{"compound": "Sr2P2S6", "space_group": "P2_1/c, no. 14", "system": "at T = 600 K", "method": "r2SCAN", "a-axis lattice thermal conductivity [W m-1 K-1]": 0.86, "b-axis lattice thermal conductivity [W m-1 K-1]": 0.90, "c-axis lattice thermal conductivity [W m-1 K-1]": 1.0}
{"compound": "ZnCr2Se2S2", "space_group": "F-43m, no. 216", "system": "at T = 600 K", "method": "r2SCAN", "κ_L [W m-1 K-1]": 6.3, "lattice contribution to thermal conductivity in the isotopically pure limit [W m-1 K-1]": 6.4, "κ_ph with boundary scattering for 100 nm grains [W m-1 K-1]": 3.2, "lattice thermal diffusivity (D_lat) [mm²/s]": 3.0, "volumetric heat capacity at constant volume [MJ/(m³ K)]": 2.10, "C_v-weighted anharmonic phonon linewidth as % of frequency": 1.7}
{"compound": "Ba4Ta2WO12", "space_group": "R3m, no. 160", "system": "at T = 600 K", "method": "r2SCAN", "a-axis lattice thermal conductivity [W m-1 K-1]": 2.1, "b-axis lattice thermal conductivity [W m-1 K-1]": 2.1, "c-axis lattice thermal conductivity [W m-1 K-1]": 1.3}
{"compound": "Mg4ZrN4", "space_group": "P-1, no. 2", "system": "at T = 300 K", "method": "r2SCAN", "a-axis lattice thermal conductivity [W m-1 K-1]": 6.7, "b-axis lattice thermal conductivity [W m-1 K-1]": 7.0, "c-axis lattice thermal conductivity [W m-1 K-1]": 6.2}
{"compound": "CaAlSiO4F", "space_group": "C2/c", "system": "at 300 K", "method": "r2SCAN", "a-axis lattice thermal conductivity [W m-1 K-1]": 8.1, "b-axis lattice thermal conductivity [W m-1 K-1]": 7.6, "c-axis lattice thermal conductivity [W m-1 K-1]": 5.9}
{"compound": "Si2Te", "space_group": "Cmcm, no. 63", "system": "at T = 600 K", "method": "r2SCAN+rVV10", "a-axis lattice thermal conductivity [W m-1 K-1]": 12, "b-axis lattice thermal conductivity [W m-1 K-1]": 0.64, "c-axis lattice thermal conductivity [W m-1 K-1]": 8.0}
{"compound": "LaCr4Se8", "space_group": "R-3m", "system": "at 300 K", "method": "r2SCAN", "remark": "metallic, and in good metals electrons carry most of the heat; the lattice part leaves out scattering by electrons, so may be too high", "κ_L [W m-1 K-1]": 2.7, "lattice contribution to thermal conductivity in the isotopically pure limit [W m-1 K-1]": 2.7, "κ_ph with boundary scattering for 100 nm grains [W m-1 K-1]": 1.9, "lattice thermal diffusivity (D_lat) [mm²/s]": 1.7, "volumetric heat capacity at constant volume [MJ/(m³ K)]": 1.60, "C_v-weighted anharmonic phonon linewidth as % of frequency": 1.3}
{"compound": "Ba2MoO5", "space_group": "Pna21", "system": "at 600 K", "method": "r2SCAN", "a-axis lattice thermal conductivity [W m-1 K-1]": 0.87, "b-axis lattice thermal conductivity [W m-1 K-1]": 0.88, "c-axis lattice thermal conductivity [W m-1 K-1]": 1.2}
{"compound": "Zr2Ni2AlBi", "space_group": "I-42d, no. 122", "system": "at T = 600 K", "method": "r2SCAN", "a-axis lattice thermal conductivity [W m-1 K-1]": 4.5, "b-axis lattice thermal conductivity [W m-1 K-1]": 4.5, "c-axis lattice thermal conductivity [W m-1 K-1]": 3.8}
{"compound": "BaTiIrO6", "space_group": "P312, no. 149", "system": "at T = 600 K", "method": "r2SCAN", "κ_L [W m-1 K-1]": 1.8, "lattice contribution to thermal conductivity in the isotopically pure limit [W m-1 K-1]": 1.8, "κ_ph with boundary scattering for 100 nm grains [W m-1 K-1]": 1.6, "lattice thermal diffusivity (D_lat) [mm²/s]": 0.70, "volumetric heat capacity at constant volume [MJ/(m³ K)]": 2.57, "C_v-weighted anharmonic phonon linewidth as % of frequency": 7.2}
{"compound": "CsCrV2O7", "space_group": "P2/c", "system": "at 600 K", "method": "r2SCAN+U", "a-axis lattice thermal conductivity [W m-1 K-1]": 0.89, "b-axis lattice thermal conductivity [W m-1 K-1]": 2.3, "c-axis lattice thermal conductivity [W m-1 K-1]": 3.0}
{"compound": "SmCuO2", "space_group": "R-3m, no. 166", "system": "at T = 600 K", "method": "r2SCAN", "a-axis lattice thermal conductivity [W m-1 K-1]": 4.9, "b-axis lattice thermal conductivity [W m-1 K-1]": 4.9, "c-axis lattice thermal conductivity [W m-1 K-1]": 4.7}
{"compound": "Na2ZrGe2O7", "space_group": "P-1, no. 2", "system": "at T = 300 K", "method": "r2SCAN", "κ_L [W m-1 K-1]": 1.7, "lattice contribution to thermal conductivity in the isotopically pure limit [W m-1 K-1]": 1.7, "κ_ph with boundary scattering for 100 nm grains [W m-1 K-1]": 1.6, "lattice thermal diffusivity (D_lat) [mm²/s]": 0.72, "volumetric heat capacity at constant volume [MJ/(m³ K)]": 2.36, "C_v-weighted anharmonic phonon linewidth as % of frequency": 4.7}
{"compound": "BaLaCuTe3", "space_group": "Pnma, no. 62", "system": "at T = 300 K", "method": "r2SCAN+rVV10", "a-axis lattice thermal conductivity [W m-1 K-1]": 0.93, "b-axis lattice thermal conductivity [W m-1 K-1]": 1.8, "c-axis lattice thermal conductivity [W m-1 K-1]": 0.77}
{"compound": "La2ZnMnO6", "space_group": "P21/c", "system": "at 300 K", "method": "r2SCAN+U", "κ_L [W m-1 K-1]": 3.4, "lattice contribution to thermal conductivity in the isotopically pure limit [W m-1 K-1]": 3.5, "κ_ph with boundary scattering for 100 nm grains [W m-1 K-1]": 2.5, "lattice thermal diffusivity (D_lat) [mm²/s]": 1.2, "volumetric heat capacity at constant volume [MJ/(m³ K)]": 2.82, "C_v-weighted anharmonic phonon linewidth as % of frequency": 2.8}
{"compound": "CuAlGeSe4", "space_group": "I-4, no. 82", "system": "at T = 600 K", "method": "r2SCAN", "a-axis lattice thermal conductivity [W m-1 K-1]": 3.1, "b-axis lattice thermal conductivity [W m-1 K-1]": 3.1, "c-axis lattice thermal conductivity [W m-1 K-1]": 3.5}